r²SCAN+rVV10 predicts that RhVS3 (R-3) has a largest atomic moment of 1.56 μB, a magnetisation of 0.28 T, a size of the spin polarisation at Fermi level of 87 % and a lead of parallel spins over the best other order of 4 meV per magnetic atom.
r2SCAN gives orthorhombic Fe5Ir7(041) surface (No. 65) a work function of 4.84 eV.
r²SCAN+rVV10 predicts that Co2RhSb3 (P63/mcm) has a volume of 17.4 Å³/atom.
r2SCAN gives trigonal VRu3Ge2 (No. 164) a formation energy of -0.33 eV/atom.
r2SCAN predicts that orthorhombic MnFeHfN3 (No. 62) has a volume of 10.6 Å³/atom.
r²SCAN+rVV10 gives trigonal CsZr3F13 (No. 164) a density of 4.19 g/cm³ and a cohesive energy of 5.75 eV/atom.
r2SCAN predicts that monoclinic TiNbCrMnNi (No. 6) has a density of 7.36 g/cm³, an energy above competing phases of 74 meV/atom, a cohesive energy of 4.60 eV/atom and a states at Fermi level of 0.52 per eV per atom.
r2SCAN gives monoclinic LiCoF4 (No. 14) a formation energy of -2.53 eV/atom.
r²SCAN+rVV10 gives triclinic Sn6(S6)(P2S6)6 (No. 1) a formation energy of -0.33 eV/atom.
r²SCAN+rVV10 gives orthorhombic Y2Rh2IrAuHg2(101) surface (No. 47) a work function of 3.94 eV.
r2SCAN gives triclinic Ga6Se (No. 2) a density of 5.41 g/cm³, an energy above competing phases of 43 meV/atom, a cohesive energy of 2.95 eV/atom and a states at Fermi level of 0.18 per eV per atom.
r²SCAN+rVV10 predicts that α-PbO2-type zinc difluoride(110) surface has an ionization energy of 8.50 eV.
HSE06 gives orthorhombic TlCoO2 (No. 36) a computed band gap of 2.40 eV.
r²SCAN+U fit to orders predicts that tetragonal manganese dioxide (No. 87) (transition: Néel) has a mean-field Néel temperature by the fit to orders of 158 K, a Curie-Weiss temperature by the fit to orders of -12 K, a magnon bandwidth by the fit to orders of 34 meV and a magnon speed by the fit to orders of 5.2 km/s. When MnO2 (phase not stated) is measured, the Curie-Weiss temperature is -480 K.
r²SCAN+rVV10 predicts that orthorhombic FeGeS2 (No. 21) has a volume of 20.9 Å³/atom.
r2SCAN gives MnCoGa4 (P4/mmm) a volume of 14.6 Å³/atom.
r2SCAN gives trigonal AlSiP (No. 156) a net magnetic moment of 0.00 μB/atom.
r²SCAN+rVV10 predicts that monoclinic GeRu2O7 (No. 11) has a volume of 10.3 Å³/atom.
r²SCAN+rVV10 predicts that petzite (Ag3AuTe2) has a density of 9.25 g/cm³, an energy above competing phases of 2 meV/atom and a cohesive energy of 3.13 eV/atom. Experiment gives Ag3AuTe2 (I4132) a density of 9.214 g/cm³ (petzite, cubic, 298 K, X-ray density).
r²SCAN+rVV10 predicts that monoclinic Sn2GeO4 (No. 9) has a computed band gap of 1.25 eV.
r2SCAN predicts that rhombohedral barium orthoarsenate (No. 166) has a net magnetic moment of 0.00 μB/atom.
r2SCAN predicts that BaCu2O3 (Fdd2) has a volume of 15.4 Å³/atom.
r²SCAN+U predicts that Mn4SiO10 (P42/m) has a formation energy of -2.05 eV/atom.
r²SCAN+rVV10 predicts that orthorhombic AgCuFeAlTe4(103) surface (No. 25) (remark: may be polar) has a surface energy of 0.43 J/m2.